First-principles data

free-standing (100) slab of polar orthorhombic (Pca21) HfO2 with 6 cation layers, polarization along c, H2O adsorbed on both sides, 4 per side per 25 Å² surface cell / HSE06 on r²SCAN+rVV10 geometries (remark: not checked against measurements; some molecules are loosely bound and turn easily; sensitive to the arrangement of H; the k-mesh can miss a band edge) / energy from the valence band maximum to the vacuum level (average of both surfaces): 6.51 eV / mean electron affinity of the two faces: 0.98 eV / theoretical E_gap (counting any surface states): 5.53 eV
free-standing (110) slab of tetragonal (P42/nmc) ZrO2 with 6 cation layers, indices w.r.t. 3.6×3.6×5.2 Å cell, O swapped for 2 F on both sides, 2× per side per 26 Å² / one-shot HSE06 on r²SCAN+rVV10 orbitals and geometries (remark: not checked against measurements; it may have no barrier to the lower form; only metastable; the k-mesh can miss a band edge) / ionization energy of the surface with the higher vacuum level: 8.82 eV / ionisation potential referenced to the lower of the two faces' vacuum levels: 8.70 eV / higher-vacuum-level-side electron affinity: 2.95 eV / electron affinity χ at the face with the lower vacuum level: 2.83 eV / theoretical E_gap (counting any surface states): 5.87 eV
free-standing (-101) slab of monoclinic (P21/c) Hf0.5Zr0.5O2 with 8 cation layers, hafnium and zirconium in alternating planes, 1 × (replacement of 3 O with 2 N) on each side per 35 Å² surface cell / HSE06 on r²SCAN+rVV10 geometries (remark: this method missed its lab check; the k-mesh can miss a band edge) / E_vac − E_VBM(bulk) averaged over both surfaces: 7.67 eV